Simulation summary

Crystal  Space group  System  Method  Remark  Result
BiLaOSe₂  P4/nmm  Se-site vacancy, 2c site (0.25, 0.25, 0.81)  HSE06  further charges may be stable; By its imaginary polar vibration the perfect crystal would distort at 0 K, and these numbers are for the undistorted form  trap level E_t − E_v (+/2+) 1.02 eV; trap depth E_c − E_t (+/2+) 0.00 eV; trap level E_t − E_v (0/+) 1.02 eV; donor ionization energy (0/+) 0.00 eV
Na2TiGeO5  P4/nmm  (101) surface, ending in half a plane of Na over 2 O, from the bulk band edges  r2SCAN  -  ionization potential 5.83 eV
Sc3GaO6  R-3  Ga on Sc's site, in the growth that favours it most  r²SCAN with HSE06 band edges  further charges may be stable  defect formation energy with E_F halfway between the VBM and CBM 0.47 eV
ClCu₃S₃Te(112̄0) surface  R3m  terminated by Cu over 2 S  r2SCAN  -  work function φ 5.56 eV
P₅Y(101̄) surface  P2₁/m  terminated by 2 P over YP₂, from the bulk band edges  HSE06  -  E_vac − E_CBM 5.38 eV
AuRuTe₄(001) surface  P2/m  terminated by Te over Au and, on the other side, terminated by Te over Ru  r²SCAN+rVV10  -  averaged surface energy E_surf 0.75 J m-2; half the trace of the mean surface stress tensor (tensile positive) 0.3 N/m
bixbyite In₂O₃  -  Na on the In site, Wyckoff position 24d at (0.28, 0, 0.25)  HSE06  further charges may be stable  trap level E_t − E_v (+/2+) 0.14 eV; trap depth E_c − E_t (+/2+) 2.45 eV; trap level E_t − E_v (0/+) 1.12 eV; donor ionization energy (0/+) 1.48 eV; trap level E_t − E_v (2−/0) 1.56 eV; trap depth E_c − E_t (2−/0) 1.03 eV
RuSe2  Pa-3  Cl on Se's site, in the growth that favours it most  r²SCAN with HSE06 band edges  -  formation energy E_f of the defect with charge +1 for a Fermi level at the top of the valence band -0.06 eV; formation energy E_f of the defect with charge 0 for a Fermi level at the top of the valence band 1.12 eV; formation energy E_f of the defect with charge -1 for a Fermi level at the top of the valence band 3.02 eV
BaMg₄Zn(101) surface  Pmma  terminated by a half layer of Mg over Ba  r2SCAN  -  surface energy γ 0.68 J m-2
O₅TaV  P2₁/c  Ta self-interstitial, at the defect's most favorable μ limit  r²SCAN with HSE06 band edges  further charges may be stable  formation energy E_f of the defect with charge +5 for a Fermi level at the top of the valence band -10.82 eV; formation energy E_f of the defect with charge +4 for a Fermi level at the top of the valence band -8.16 eV
GeNRhSr(101) surface  P4/nmm  terminated by Sr over Rh  r2SCAN  -  surface energy γ 1.34 J m-2
GaAl3O6  P-1  Cl on O's site, site 2i at 0.12 0.83 0.67, in the growth that favours it most  r²SCAN with HSE06 band edges  further charges may be stable  defect formation energy with E_F halfway between the VBM and CBM 1.72 eV
theta-Al2O3  C2/m  Ti on Al's site, site 4i at 0.34 0 0.18  HSE06  -  trap level E_t − E_v (0/+) 3.26 eV; donor ionization energy (0/+) 3.32 eV; acceptor ionization energy (−/0) 5.78 eV; trap depth E_c − E_t (−/0) 0.80 eV
AlGa₃O₆  P1̄  F on the O site, 2i, frac. coords. 0.23 0.33 0.39, growth conditions minimizing the defect's E_form  r²SCAN with HSE06 band edges  further charges may be stable  formation energy E_f of the defect with charge +1 for a Fermi level at the top of the valence band -2.65 eV; formation energy E_f of the defect with charge -1 for a Fermi level at the top of the valence band 6.89 eV
BiGeMnO₅(110) surface  C2/c  terminated by O over GeO  r²SCAN+U  -  on-site magnetic moment μ of the outermost Mn atoms 3.31 μ_B
HgS₃Zn₂  Fdd2  Li on the Zn site, Wyckoff position 8a (0, 0, 0.5)  r²SCAN with HSE06 band edges  -  trap level E_t − E_v (0/+) 0.03 eV; donor ionization energy (0/+) 2.08 eV; acceptor ionization energy (−/0) 0.06 eV; trap depth E_c − E_t (−/0) 2.05 eV